First-principles data

the reaction Hf(MeCp)N* → HfN* + (MeCp)* on Hf/N-terminated HfN(100) was studied in optB88-vdW//rev-vdW-DF2 (remark: the same calculation in rev-vdW-DF2 missed its lab check; DFT didn't follow the whole path), where its activation energy (E_a) relative to the adsorbed reactant state equals 0.97 eV.
P bound to the Pt vacancy in Al2Pt [Fm-3m] (P coordinated by 8 Al) was studied in DFT-r2SCAN, where its lowest of the three local vibrational mode energies of P (host atoms fixed) equals 28 meV, its energy quantum of the second-highest of the three localised phosphorus vibrations with the host held fixed equals 28 meV and its highest vibrational mode energy ħω of P (host atoms fixed) equals 28 meV.
An O atom (neighbours In at 2.04 Å (which has 4 O), In at 2.13 Å (5 O), In at 2.16 Å (6 O)) in reduced-density amorphous InGaZnO4 (ρ = 5.53 g cm⁻³) (pristine, quenched model 7, 1 eV broadening, energies calibrated against the measured ZnO peak) was studied in r2SCAN with half a core hole (remark: not checked against measurements; a learned potential made the glass), where its cross section at the 1st of 6 maxima in the O K-edge NEXAFS spectrum equals 0.85 Mb, its σ_abs at O K-edge peak 2 of 6 equals 0.85 Mb, its O K-edge NEXAFS cross section at the 3rd of 6 maxima equals 0.74 Mb, its photoabsorption cross-section σ at O K-edge peak 4 of 6 equals 0.83 Mb, its photoabsorption cross-section σ at O K-edge peak 5 of 6 equals 0.49 Mb and its photoabsorption cross-section σ at O K-edge peak 6 of 6 equals 0.52 Mb.
polar orthorhombic (Pca21) ZrO2 with La on 6.25% of the cation sites and Ta on 6.25% of the cation sites (clamped to the polar phase's (001) plane at 0% biaxial strain, in its own lowest orientation, one quasi-random Zr28La2Ta2O64 cell) was studied in DFT (LDA) (remark: not checked against measurements), where its minimum pseudocubic lattice parameter equals 5.052 Å, its intermediate pseudocubic lattice parameter equals 5.065 Å and its longest pseudocubic lattice parameter equals 5.230 Å.
Within PBEsol ΔSCF on HSE06 geometries, a Ge atom (bonded to 3 Ge at 2.50 to 2.54 Å; 0.0 Å from the defect's centre; 0.2 Å into the Ge from the interface) at a Ge dangling bond (backed by three Ge) (charge -1; 0.2 Å into the Ge from the interface) in a stack of HfO2 on (001) germanium (remark: atoms' shifts narrowly missed their lab check; one small model of the interface; includes a wider rearrangement of the stack) is found to have a Ge 2p core-level binding-energy shift ΔE_B from the average peak position inside the pristine germanium of -1.01 eV, an initial-state (IS) core-level shift ΔE_IS of Ge 2p, with the mean binding energy inside the defect-free germanium taken as zero of -0.98 eV and a final-state shift ΔE_FS(Ge 2p) from the mean line inside defect-free Ge of -0.03 eV.
Within r2SCAN+rVV10, a lone S atom on free-standing graphene missing two adjacent carbon atoms (remark: barely checked against measurements) is found to have an energy of the deepest site relative to adsorption on the pristine sheet of -5.54 eV.
Ti on Si's site next to interstitial C in 4H-SiC [P63mc] (in its lowest form at each charge) was studied in DD-r2SCAN (remark: not checked against measurements), where its relaxation volume in charge state 0 equals 15.4 Å^3, its slope of the defect formation energy versus biaxial strain in the (001) plane (tensile positive) for charge state 0 equals -558 meV/%, its rate of change of the formation energy with uniaxial-stress tensile strain along [100], q = 0, lowest value over orientations equals -272 meV/% and its highest slope of formation energy vs. tensile strain among defect orientations, uniaxial stress along [100], charge 0 equals -124 meV/%.
Within DFT-PBEsol, polar orthorhombic (Pca21) Hf0.5Zr0.5O2 with Sc on 6.25% of the cation sites and P on 6.25% of the cation sites (stress-free, one quasi-random Hf14Zr14Sc2P2O64 cell, single domain, axis 1 the long one and 3 along the polarization as counted from fluorite) (remark: not checked against measurements; linear only in small strains) is found to have an elastic constant C44 of 77 GPa, an elastic constant C55 of 67 GPa and an elastic constant C66 of 101 GPa.
A Cl atom (bonded to Ge of the surface) of the adsorbed product of the step Ge-H* + BCl3 → Ge-Cl* + BHCl2 on Ge(100)-(2×1) with two H atoms per dimer, one at each end (adsorbed at an areal density of 0.78/nm²) was studied in PBEsol ΔSCF on r2SCAN+rVV10 geometries (remark: the product may have lower forms), where its E_B(Cl 2p3/2) (adsorbate-free surface E_vac = 0, calibrated to one experimental line) equals 203.08 eV.
Within HSE06 on r2SCAN geometries, an In atom (bonded to 5 O; to 6 O without the defect; 2.53 Å from the defect) at an O vacancy (charge +2; the missing O was bonded to 3 In and 1 Ga; nearest metals In at 2.4 Å, In at 2.5 Å, Ga at 2.7 Å, In at 2.7 Å and Ga at 3.2 Å) in amorphous indium-gallium oxide (1:1 In:Ga) (remark: such values missed their lab check, which had only other elements; a learned potential made the glass; the structure isn't a minimum in HSE06) is found to have a C_Q (e²qQ/h) of ¹¹⁵In of 292 MHz.
the surface reaction AlH(Me-amd)(ads) → AlH(ads) + Me-amd(ads) on Co(0001) (Me-amd: N,N'-dimethylacetamidinate) was studied in harmonic transition-state theory on r2SCAN+rVV10//rev-vdW-DF2 (remark: the same calculation in rev-vdW-DF2 missed its lab check on barriers), where its log10 of the forward rate coefficient in s⁻¹ at 200 °C equals 0.0, its log10 of the forward rate coefficient in s⁻¹ at 300 °C equals 1.7, its log10 of the forward rate coefficient in s⁻¹ at 400 °C equals 2.9 and its common logarithm of the rate constant of the back reaction in s⁻¹ per site, at 300 °C and unit coverages equals 9.7.
Within PW6B95-D3(BJ)//ωB97X-D3(BJ), the homogeneous gas reaction in which HfI4 and SiH2Cl2 swap ligands to yield HfHI3 and SiHCl2I (remark: not checked against measurements; the saddle lies below the separated products) is found to have a 298 K activation enthalpy for the singlet channel measured from the separated-reactant asymptote of 81.2 kJ/mol.
Hf0.5Zr0.5O2 + 6.25 at.% Y + 6.25 at.% Ta (cation basis), orthorhombic Pbca, antipolar (ε_xx = ε_yy = 0% referred to the polar phase's (001) plane, this phase's own lowest-energy orientation, one SQS realization, Hf14Zr14Y2Ta2O64) was studied in DFT (LDA) (remark: not checked against measurements), where its minimum pseudocubic lattice parameter equals 4.982 Å, its intermediate pseudocubic lattice parameter equals 5.007 Å and its longest pseudocubic lattice parameter equals 5.202 Å.
interstitial N at the asymmetric 52.2° grain boundary (3 -4 0)/(2 -11 10) (Σ75) in bcc Mo (site ranked 104 of 147 from the most stable by a learned potential, 0.67 solute atoms per nm²) was studied in DFT-r2SCAN, where its nearest-neighbor N-Mo distance (shortest) equals 1.96 Å, its net Bader charge of the N solute atom equals -1.54 e and its Voronoi polyhedron volume of the N impurity equals 9.4 Å^3.
a 4-layer stack of GaS in AbbA CaaC AbbA BccB stacking (sites lettered from the bottom, anions in capitals) was studied in rev-vdW-DF2 with spin-orbit coupling (remark: not checked against measurements), where its layer-resolved CBM weight (layer 1, numbered bottom to top) equals 20 %, its layer-resolved CBM weight (layer 2, numbered bottom to top) equals 32 %, its layer-resolved CBM weight (layer 3, numbered bottom to top) equals 30 % and its layer-resolved CBM weight (layer 4, numbered bottom to top) equals 18 %.
the fcc Cu Σ13 (320)[001] symmetric tilt grain boundary containing P (substitutional at the most open Cu site, one solute per 0.69 nm²) was studied in DFT-r2SCAN (remark: this method missed its lab check), where its dopant or impurity segregation energy, bulk Cu substitutional site as zero (negative if trapped) equals 0.09 eV.
Within harmonic transition-state theory on RPBE//rev-vdW-DF2, the reaction Ru(dmbd)(CO)2* → Ru(dmbd)(CO)* + CO* on Ru(10-15) (dmbd: 2,3-dimethylbutadiene) (remark: the path may not begin at the reactant's pose; no saddle, as the path falls straight to the products) is found to have a common logarithm of the rate constant of the back reaction in s⁻¹ per site, at 300 °C and unit coverages of 13.1.
Within rev-vdW-DF2, CC(O)O_ads on platinum (111) (remark: this method missed its lab check) is found to have a formation energy E_f with respect to gaseous CH4, H2O and H2 of 3.96 eV.
An O atom (bonded to 2 Ga and 1 Zn; 3.87 Å from the defect) at an O vacancy holding one H (charge -1; as H on metal; the missing O was bonded to 3 Ga; nearest metals Ga at 1.6 Å, Ga at 1.7 Å, Ga at 2.1 Å, Ga at 3.2 Å and Ga at 3.6 Å) in amorphous gallium-zinc oxide (5:1 Ga:Zn) was studied in DFT-r2SCAN (remark: such values missed their lab check; a learned potential made the glass; metals trap two of the electrons), where its electric quadrupole coupling constant C_Q of the O-17 nucleus equals 4.42 MHz and its electric field gradient asymmetry parameter equals 0.89.
Ni in an interstitial position in rutile SnO2 (1 × 10^20 defects per cm^3, each with charge +2 and 2 unpaired electrons, no scattering by free carriers, mean over crystal directions) was studied in PBEsol (partly with r2SCAN force constants) + T-matrix and Boltzmann transport (remark: the same calculation in r2SCAN missed its lab check on dopants that give free carriers; the defect's scattering is probably a little low; leaves out scattering by the defect's spin or reorientation), where its κ_L reduction at 300 K equals 28 % and its 300 K thermal resistivity rise due to defects equals 10 m K/kW.
one In adatom on freestanding intact graphene with the in-plane lattice expanded by 6% biaxially (at its landing site) was studied in r2SCAN+rVV10 (remark: the spin state depends on the k-mesh), where its m_Hirshfeld(In) equals 0.00 Bohr magnetons and its N↑ − N↓ equals 0.0 Bohr magnetons.
Within ωB97X-D3(BJ), the SiHCl(NH2)2 + NH3 → SiH(NH2)3 + HCl TS (protolysis, gas phase) (singlet pathway, elementary step 1 of 2) is found to have an unsigned imaginary frequency ν_i of 102 1/cm and a total Hirshfeld charge of the reactant 1 fragment of -0.33 e.
An O atom (bonded to 1 In, 2 Ga and 1 Zn; 2.73 Å from the defect) at interstitial H (charge -1; as H on metal; nearest metals Ga at 1.6 Å, In at 2.6 Å, Ga at 2.7 Å, Zn at 2.7 Å and Ga at 2.8 Å) in amorphous In-Ga-Zn oxide (In:Ga:Zn = 2:1:1) was studied in DFT-r2SCAN (remark: not checked against measurements; a learned potential made the glass; usually not the lowest form at this charge; without the cell's charged background, about 0.2 eV higher per unit of positive charge; with the core hole its sign may differ), where its ΔE_B(O 1s, initial state) with respect to the pristine-film O average equals -0.25 eV and its initial-state O 1s core-level binding energy shift relative to the same atom in the defect-free structure equals -0.31 eV.
RuF5 + GeH3 → RuF4 + GeH3F (abstraction, gas phase) was studied in CCSD(T)//ωB97X-D3(BJ) (remark: the same calculation in ωB97M-V missed its lab check on transition metals' reaction enthalpies), where its heat of reaction ΔH at 298 K equals -298.0 kJ/mol.